* Ta at the Σ11 (113)[1-10] symmetric tilt grain boundary in fcc Rh, most stable site, one solute atom per 0.84 nm²: r2SCAN shortest Ta-Rh distance from the solute 2.50 Å, Bader charge of the Ta solute 1.61 e, Voronoi volume of the Ta solute 14.2 Å³
* C out-diffusion at the Al/Sc-terminated Al3Sc(111) surface, 1.1 C atoms/nm², from its most stable site 2.15 to 4.3 Å deep to that up to 2.15 Å deep: r2SCAN+rVV10 + harmonic transition-state theory on rescaled rev-vdW-DF2 geometries and vibrations (remark: not checked against measurements; run without spin, though it may be magnetic) log10 of the rate constant in s⁻¹ (200 °C) -6.6, log10 of the rate constant in s⁻¹ (300 °C) -3.1, log10 of the rate constant in s⁻¹ (400 °C) -0.7
* BHI⁻ + I dissociation channel of electron attachment to an isolated BHI2 molecule: ωB97M-V//ωB97X-D3(BJ) (remark: not checked against measurements) thermochemical threshold energy at 0 K 2.29 eV
* amorphous In-Ga oxide (In:Ga = 1:1), O atom (bonded to 4 In; to 3 In and 1 Ga without the defect; 3.38 Å from the defect) at interstitial H (charge -1; as a hydroxyl; nearest metals Ga at 2.4 Å, In at 2.6 Å, In at 2.7 Å, Ga at 2.8 Å and Ga at 2.9 Å): r2SCAN (remark: not checked against measurements; a learned potential made the glass; the structure isn't a minimum in HSE06; metals trap two of the electrons, and in HSE06 such forms are almost never as stable as charge +1; includes a lasting rearrangement of the glass; without the cell's charged background, about 0.2 eV higher per unit of positive charge; with the core hole its sign may differ) initial-state O 1s binding-energy shift (relative to its element's mean in the defect-free film) -0.32 eV, initial-state O 1s binding-energy shift (relative to the same atom without the defect) -0.05 eV
* H at the W Σ3 (112) symmetric tilt GB with [1-10] tilt axis (bcc), one solute atom per 0.74 nm²: PBEsol (remark: only its sign in r2SCAN was checked against measurements) Rice-Wang change in the work of separation per solute atom (negative if embrittling) (solute at its most stable site on either fracture surface) -1.19 eV
* 2×1-reconstructed Si(100) slab with both atoms of every dimer singly H-terminated, surface Si atom (bonded to H and 2 Si, and to O of the adsorbate; 0.1 Å above the adsorbate-free surface's top heavy atom) beside reacted CF3COOH (inserted into a surface Si-Si bond), coverage 0.85 per nm²: r2SCAN ΔSCF on r2SCAN+rVV10 geometries (remark: other products may be lower) core-level Si 2p3/2 binding energy (from the vacuum level of the adsorbate-free surface, calibrated to one measured line) 105.10 eV, core-level Si 2p3/2 binding-energy shift (relative to the substrate's own line) 1.25 eV, initial-state part of the Si 2p3/2 shift (relative to the substrate's own line) 0.62 eV, final-state (screening) part of the Si 2p3/2 shift (relative to the substrate's own line) 0.63 eV
* Y_Al at the 180° domain wall parallel to (10-10) in hexagonal wurtzite AlN, the zigzag inversion boundary IDB*, charge 0, one defect per 185 Å² of wall: r2SCAN on r2SCAN+rVV10 geometries (remark: not checked against measurements) binding energy to the wall (positive if they attract) 0.076 eV, size of its energy difference between the two domains 0.000 eV
* the reaction TaI5* + Si* → TaI4* + SiI* on Si-terminated TaSi2(10-12): harmonic transition-state theory on RPBE//rev-vdW-DF2 (remark: a lower path, on which other bonds change too, may exist; the barrier may be far too high, as the path may not begin at the reactant's lowest pose) log10 of the forward rate constant in s⁻¹ (200 °C, per site at unit coverages) 3.4, log10 of the forward rate constant in s⁻¹ (300 °C, per site at unit coverages) 5.1, log10 of the forward rate constant in s⁻¹ (400 °C, per site at unit coverages) 6.2, log10 of the backward rate constant in s⁻¹ (300 °C, per site at unit coverages) -5.3
* perovskite-type LaAlO3, (001) film at -3% biaxial strain, space group I4/mcm, pseudocubic axes a ≤ b: PBEsol on r2SCAN+rVV10 geometries (remark: this method missed its lab check) optical permittivity along a 4.74, optical permittivity along b 4.74, optical permittivity along c 4.94
* the gas-phase dissociation GaH(OH2) → GaH + H2O: CCSD(T)//ωB97X-D3(BJ) (remark: not checked against measurements) bond dissociation energy at 0 K 0.23 eV
* RuAl in Pm-3m, free-standing 0.78 nm thick (111) film, 9 atomic layers, both faces Al-terminated, with 6.5 O atoms/nm² adsorbed in an ordered layer on the top face, 300 K, current along [1-21]: RPBE on rescaled r2SCAN geometries (remark: not checked against measurements) ballistic conductance per width 5.44 G₀/nm, ballistic conductance per cross-sectional area 0.537 ×10¹⁵ S/m², ratio to the bulk's ballistic conductance per area 0.403, ratio to the bulk's conductivity (at the same constant relaxation time) 0.226, ratio to the clean film's ballistic conductance (along the same crystal direction) 1.04
* stepped Ir(211) with one Ir atom at a depth of 4.6 Å replaced by Ru: rev-vdW-DF2 height of Ru above the clean surface's top atoms -4.59 Å, displacement of Ru from the lattice site 0.01 Å, distance from Ru to the nearest Ir 2.70 Å, Bader charge of Ru 0.31 e, largest displacement of a host atom 0.02 Å
* gaseous PtBr4, name: platinum tetrabromide: B2GP-PLYP-D3(BJ)//ωB97X-D3(BJ) (remark: the singlet is spin-contaminated, so the true gap is probably about twice this; a ground state's spin is unsure) electronic energy of the singlet relative to the triplet 0.18 eV
* hydrolysis of the Ge–Ge bond in the SiGe cluster model GeH(SiH3)2-GeH3 in aqueous solution, 3 further explicit waters, in pure water, direct path with no adduct: r2SCAN-D4/SMD//B3LYP-D4 (remark: this method missed its lab check; in ωB97M-V/SMD it lies below a neighboring minimum, so is no barrier from that side) Gibbs energy of the second transition state relative to the separated reactants (H transfer, 25 °C) 149.8 kJ/mol
* CH3C(O)CHC(CH2)O(a) → CH3CCHC(CH2)O(a) + O(a) on CoSi(100)-Co/Si: rev-vdW-DF2 (remark: this method missed its lab check) activation barrier from the adsorbed reactant 1.34 eV
* zinc-blende AlP in F-43m, Mo substitutional on Al, with the pure elements as reservoirs: HSE06 (remark: a hybrid suits this metal reservoir poorly; not checked against measurements) formation energy with Fermi level in mid gap 2.80 eV, most stable charge with Fermi level in mid gap 1 e, formation energy with Fermi level at valence band top (charge +1) 1.66 eV, formation energy with Fermi level at valence band top (charge 0) 3.11 eV, formation energy with Fermi level at valence band top (charge -1) 5.19 eV